We ran r2SCAN on an H atom (neighbours In at 1.81 Å (which has 5 O), Zn at 1.81 Å (4 O); nearest O at 2.63 and 2.86 Å) at an O vacancy holding one H (charge 0; as H on metal; the missing O was bonded to 1 In, 1 Ga and 1 Zn; nearest metals Zn at 1.7 Å, In at 2.0 Å, Ga at 2.4 Å, Ga at 3.4 Å and Ga at 3.6 Å) in amorphous InGaZnO4 (cooled at 3 K/ps) (remark: not checked against measurements; a learned potential made the glass; this form is never the stable one in HSE06) and found that its isotropic hyperfine coupling a_iso(¹H) is 7.1 MHz, its ¹H hyperfine interaction along the principal axis of weakest coupling is 6.1 MHz, its ¹H hyperfine coupling tensor principal component (intermediate in magnitude) is 6.6 MHz and its ¹H hyperfine interaction along the principal axis of strongest coupling is 8.7 MHz.